Simulation summary

Calculations on Al9TaSc2 (#123) with DFT (r2SCAN) yield a states at Fermi level with spin-orbit coupling of 0.38 per eV per atom and a cohesive energy with spin-orbit coupling of 4.37 eV/atom.

With DFT (r2SCAN), we obtain for CuPt2Mg8 (#12) a mean Bader charge (Mg) of 1.45 e, a mean Bader charge (Pt) of -4.14 e and a mean Bader charge (Cu) of -3.35 e.

With DFT (r2SCAN), we obtain for GaNaS3 (#4) a volume of 23.1 Å³/atom.

With DFT (r2SCAN), we obtain for Zr2Ni2Sn (P42/mnm) a states at the Fermi level per eV per atom of its element (Zr 4d) of 0.73, a states at the Fermi level per eV per atom of its element (Ni 3d) of 0.32, a states at the Fermi level per eV per atom of its element (Sn 5s) of 0.023 and a states at the Fermi level per eV per atom of its element (Sn 5p) of 0.19.

With DFT (r2SCAN), we obtain for TiGaSbO6 (#102) a field gradient Vzz (Ga) of -1.56 ×10²¹ V/m², a field gradient's asymmetry (Ga) of 0.93, a quadrupole coupling size (Ga) of 6.44 MHz, a highest NQR line (Ga) of 3.65 MHz, a field gradient Vzz (Ti) of 2.40 ×10²¹ V/m² and a field gradient's asymmetry (Ti) of 0.67.

Calculations on Pt5PdTe12 (#12) with r2SCAN+rVV10 yield a plasma frequency of 2.29 eV, a rms Fermi velocity of 3.72 ×10⁵ m/s, a resistivity times mean free path of 39.0 ×10⁻¹⁶ Ω m², a lowest plasma frequency of 2.16 eV, a highest plasma frequency of 2.37 eV and a resistivity times mean free path along best axis of 36.4 ×10⁻¹⁶ Ω m².

Calculations on Al13Au9Y4 (#187) with DFT (r2SCAN) yield a reflectance (450 nm) of 51 %, a reflectance (550 nm) of 48 %, a reflectance (633 nm) of 52 % and a reflectance (650 nm) of 53 %.

With DFT (r2SCAN), we obtain for GaCu2Sc8 (#12) a net moment of 0.00 μB/atom.

Calculations on IrNb2Si2 (#12) with DFT (r2SCAN) yield an electrons per atom (filled shells, Nb 4d) of 4.3, a band centre from the Fermi level (filled shells, Nb 4d) of -2.69 eV, an electrons per atom (filled shells, Ir 5d) of 8.1, a band centre from the Fermi level (filled shells, Ir 5d) of -4.01 eV, an electrons per atom (filled shells, Si 3p) of 2.8 and a band centre from the Fermi level (filled shells, Si 3p) of -4.54 eV.

With r2SCAN shifted to the HSE06 gap, we obtain for CaTi4(PO4)6 (R-3) a refractive index at long wavelengths of 1.82, an electronic permittivity of 3.30, a refractive index at 589 nm of 1.86, a birefringence at long wavelengths of 0.002, a birefringence at 589 nm of 0.000 and a Abbe number of 24.

Calculations on Cd4Te2SeS (#121) with r2SCAN+rVV10 shifted to the HSE06 gap yield a refractive index at long wavelengths of 2.57, an electronic permittivity of 6.60, a refractive index at 589 nm of 2.76, a birefringence at long wavelengths of 0.010, a birefringence at 589 nm of 0.059 and an onset of direct absorption at 1 per μm of 1.43 eV.

With DFT (r2SCAN), we obtain for Ga2RuCoY (#119) an energy of formation of -0.39 eV/atom.

Calculations on Pa2MoO6 (I4/mmm) with DFT (r2SCAN) yield an electron density of states mass of 3.6 m_e, an effective density of conduction states at 300 K of 1.7e+20 per cm³, a distance to the next conduction band of 0.41 eV, a hole mass of 4.4 m_e, a hole density of states mass of 10 m_e and an effective density of valence states at 300 K of 8.3e+20 per cm³.

Calculations on NbSeI (#160) with r2SCAN+rVV10 shifted to the HSE06 gap yield a theoretical onset above band gap of 0.25 eV, an onset of direct absorption at 10 per μm of 1.95 eV, a direct absorption at 589 nm of 20 per μm and an efficiency of an ideal solar cell 0.5 μm thick by direct absorption of 25.3 %.

With DFT (r2SCAN), we obtain for Sr2Pd4CuGe3 (P-4m2) an interband ε2 (0.5 eV) of 67, an interband ε2 (0.75 eV) of 45, an interband ε2 (1 eV) of 28, an interband ε2 (1.25 eV) of 19, an interband ε2 (1.5 eV) of 15 and an interband ε2 (2 eV) of 9.3.

With DFT (r2SCAN), we obtain for Al7Fe5Y (#44) a states at the Fermi level of 0.39 per eV per atom.

With r2SCAN+rVV10, we obtain for C12H11BrN2O2S (#2) a hole mass (at 14° from [011]) of 1.6 m_e, a hole mass (at 8° from [01−1]) of 6.3 m_e and a hole mass (at 2° from the normal to the bc plane) of 26 m_e.

Calculations on Ti11CaO20 (#2) with r2SCAN+U yield a gap slope with pressure of -30.9 meV/GPa, a theoretical gap slope with log volume of 4.40 eV, a log moment slope with log volume of 0.28 and a hydrostatic bulk modulus of 142 GPa.

With DFT (r2SCAN), we obtain for BaPdPtIn5 (Imm2) a colour CIELAB (L*) of 84, a colour CIELAB (a*) of -1, a colour CIELAB (b*) of 6 and a colour CIELAB (C*) of 6.

With DFT (r2SCAN), we obtain for ThRbBS4 (#11) a volume of 24.3 Å³/atom.

Calculations on PbKFr2F6 (#225) with hybrid DFT (HSE06) yield a theoretical least direct gap of 1.54 eV and a theoretical band gap with spin-orbit coupling of 1.40 eV.

With DFT (r2SCAN), we obtain for TcBa2O4 (#139) a mean spins with what they induce (Tc) of 2.66 μB.

With DFT (r2SCAN), we obtain for NbHfC2 (#123) a reflectance (450 nm) of 39 %, a reflectance (550 nm) of 33 %, a reflectance (633 nm) of 30 % and a reflectance (650 nm) of 31 %.

With hybrid DFT (HSE06), we obtain for Ac2MgSnO6 (P21/c) a theoretical least direct gap of 5.62 eV, a theoretical band gap with spin-orbit coupling of 5.36 eV and a theoretical least direct gap with spin-orbit coupling of 5.52 eV.

With DFT (r2SCAN), we obtain for Ni4RbAs3 (#123) a states at the Fermi level per eV per atom of its element (Ni 3d) of 0.79, a states at the Fermi level per eV per atom of its element (As 4s) of 0.015 and a states at the Fermi level per eV per atom of its element (As 4p) of 0.46.

Calculations on Sn2AgSe4 (#227) with r2SCAN+rVV10 yield an absorption of a small sphere in water (400 to 700 nm) of 6.1 μm²/μm³ and an absorption of a small sphere in water (700 to 1350 nm) of 3.1 μm²/μm³.

With r2SCAN+rVV10, we obtain for PmCaKBr6 (#163) an energy of formation of -2.16 eV/atom.

Calculations on In4PtMg (#63) with DFT (r2SCAN) yield a states at Fermi level with spin-orbit coupling of 0.27 per eV per atom.

With DFT (r2SCAN), we obtain for Al3Ni3ZrSc2 (#38) a mean interband ε2 from 800 to 2500 nm of 27.

With DFT (r2SCAN), we obtain for PdSrGe3 (#107) a states at the Fermi level of 0.34 per eV per atom.

With DFT (r2SCAN), we obtain for Tc2Ra3O9 (#166) a site moments (Tc) of 0.48 μB.

Calculations on EuRaF5 (#15) with DFT (r2SCAN) yield a largest spin moment within a sphere of 5.90 μB.